First-principles data

| Crystal | Method | Remark | Barrier height ΦBn [eV] | Barrier height ΦBp [eV] |
|---|---|---|---|---|
| WSi2 deposited on Si (001), with segregated H | r²SCAN with HSE06 band edges | this method failed its lab check | 0.58 | 0.54 |